DFT results

RPBE predicts that Si DB with Si_2O backbonding near the SiO2/Si(001) interface (1.2 Å into the Si from interface 1, total charge 0, reaction: Si-H + NH3 → Si-NH2 + H2) (remark: one path at one site in one model; not checked against measurements) has an Ea (forward) of 1.01 eV, an activation energy of the reverse reaction of 0.83 eV and an EFS − EIS of 0.18 eV.